DFT results

Compound  Space group  Method  Permittivity at 633 nm (ε1)  Permittivity at 633 nm (ε2)
Pd$_{5}$Pt$_{3}$  R$\bar{3}$m  r2SCAN  -21  19
TaZnGaAl  I-4m2  r2SCAN  10  14
Ca$_{4}$GeAs  P4/mmm  r2SCAN  8.0  4.3
Ca$_{3}$Rh  Pnma  r2SCAN  -4.2  12
HgIn$_{4}$SnS$_{8}$  R3m  r2SCAN  8.4  0.60
La$_{4}$ZnGaO  Cmcm  r2SCAN  -2.8  19
MgHfRhPt  F$\bar{4}$3m  r2SCAN  -3.4  6.8
AgAuZnAl  F$\bar{4}$3m  r2SCAN  -10  26
Ba$_{2}$PdGa$_{3}$Ge$_{4}$  P$\bar{4}$m2  r2SCAN  -4.0  19
PtInGa$_{4}$  P2$_{1}$/m  r2SCAN  -20  31
RhPt$_{3}$Cu$_{2}$  P4/mmm  r2SCAN  -15  22
MnNi$_{5}$Zn$_{4}$  P4/mmm  r2SCAN  -6.7  15
Ba$_{5}$Ga$_{5}$Ge  P$\bar{6}$m2  r2SCAN  4.5  20
CaY$_{2}$ScBi$_{4}$  P2/m  r2SCAN+rVV10  4.9  11
BaInSn4  F-43m  r2SCAN  -21  23
ZrGa$_{2}$  Imma  r2SCAN  5.7  24